Computed values

- Cr4BiSe8 (R-3m), neutral Cr vacancy (site 1 of 2), 26-atom cell: r²SCAN average displacement of first-nearest-neighbor atoms away from the defect site -0.036 Å, maximum change in position of a host atom 0.320 Å
- Ga7Al3 (P-1), neutral Ga vacancy (site 2 of 4), 30-atom cell: r²SCAN average displacement of first-nearest-neighbor atoms away from the defect site -0.086 Å, maximum change in position of a host atom 0.177 Å